DFT results

According to HSE06, on the structure from r2SCAN, palmierite-type Nb2Ba3O8 has an ε_∞ (HSE06) of 3.43.